{"formula": "MgAlGaSnAs4", "sg": "I-4", "case": "at 2 GPa", "xc": "HISS", "lowest optical phonon at the zone centre (negative if imaginary) [cm⁻¹]": 79.36}